rev-vdW-DF2 with HSE06 band edges predicts that Se on Te's site in BiSbTe3 (space group P2/m) (an ordered alloy, on the 1e site with 2 Sb + 4 Bi neighbours at a mean 3.23 Å, with the pure elements as reservoirs) (remark: an unsure finite-size correction; not checked against measurements) has a defect formation enthalpy with the Fermi energy at midgap of -0.24 eV and a ground-state defect charge for E_F − E_V = E_g/2 of 0.00 e.
rev-vdW-DF2 with HSE06 band edges gives B at the Se position in cubic ordered Mg₀.₁₂₅Zn₀.₈₇₅Se (space group F4̄3m, No. 216) (ordered-alloy host, Wyckoff position 16e, coordinated by 4 Zn atoms (mean bond length 2.47 Å), elemental reservoirs) (remark: not checked against measurements) a defect formation enthalpy with the Fermi energy at midgap of 5.44 eV and a ground-state defect charge for E_F − E_V = E_g/2 of -1 e.